Computed values

Formula, Symmetry, Method, Density [g/cc], Formation energy ΔE_cp relative to the most competing phases [meV/atom], Cohesive energy per atom [eV/atom]
ThSn₂O₆, "Pca2₁, No. 29", DFT (r2SCAN), 8.04, 40, 5.88